{"formula": "Ca2SnO4", "sg": "Imma", "case": "at 600 K", "xc": "r²SCAN", "median phonon MFP for thermal transport [nm]": 34, "median speed of heat-carrying phonons [km s⁻¹]": 3.4, "median heat-carrier lifetime [ps]": 8.6}
{"formula": "BaSrSi", "sg": "Pnma, No. 62", "case": "temp. 300 K", "xc": "r²SCAN", "median phonon MFP for thermal transport [nm]": 18, "median speed of heat-carrying phonons [km s⁻¹]": 1.6, "median heat-carrier lifetime [ps]": 9.7}